Within PET-MAD-S 1.6+D3(BJ) (machine-learned potential), trigonal ordered In<sub>0.25</sub>Ga<sub>0.75</sub>Se<sub>0.75</sub>S<sub>0.25</sub> (P3m1) is found to have a formation energy of -0.69 eV per atom.
rhombohedral ordered Sc<sub>0.8</sub>Ga<sub>0.2</sub>N (R-3m) was studied in DFT-PBE, where its formation energy equals -1.53 eV per atom.
rhombohedral MoSeTe (R3m) was studied in rev-vdW-DF2, where its formation energy equals -0.38 eV per atom.
B2 W<sub>0.5</sub>Mo<sub>0.5</sub> (Pm-3m) was studied in DFT-PBE, where its formation energy equals -0.01 eV per atom.
Within vdW-DF-cx, rhombohedral Mo<sub>6</sub>TlSe<sub>8</sub> (R-3) is found to have a formation energy of -0.49 eV per atom.
Within DFT (r2SCAN), rhombohedral SnPb<sub>4</sub>CGe<sub>4</sub> (R3m) is found to have a formation energy of 0.51 eV per atom.
cubic HfSi<sub>2</sub> (Fm-3m) was studied in SCAN (remark: doubtful: it includes the strain energy of another functional's geometry), where its formation energy equals 0.33 eV per atom.
Ga3P2As (C222) was studied in DFT-PBE, where its formation energy equals -0.39 eV per atom.
Within DFT-PBEsol, B2 RuSi is found to have a formation energy of -0.69 eV per atom. Experimentally, RuSi (phase not stated) has a formation enthalpy of -84.5 kJ/mol, or -0.438 eV/atom (298 K).
Within PBE+D3(BJ), WVS3Se (P3m1) is found to have a formation energy of -0.89 eV per atom.
rhombohedral LiGaF<sub>4</sub> (R-3m) was studied in PBE+D3(BJ), where its formation energy equals -2.82 eV per atom.
Within PW91, a sheet of CuC2N2S2 (remark: doubtful: it includes the strain energy of another functional's geometry) is found to have a formation energy of 0.25 eV per atom.
Within PBE+U, CaFe3Ru4O12 (Im-3) is found to have a formation energy of -1.62 eV per atom.
Within DFT (LDA), orthorhombic MgGeV<sub>2</sub>O<sub>8</sub> (Amm2) is found to have a formation energy of -2.27 eV per atom.
tetragonal ordered Ru<sub>2</sub>As<sub>0.5</sub>P<sub>0.5</sub> (P4mm) was studied in rev-vdW-DF2 (remark: doubtful: it includes the strain energy of another functional's geometry), where its formation energy equals -0.06 eV per atom.
Within optB88-vdW, InGa3P3As (Cm) is found to have a formation energy of -0.34 eV per atom.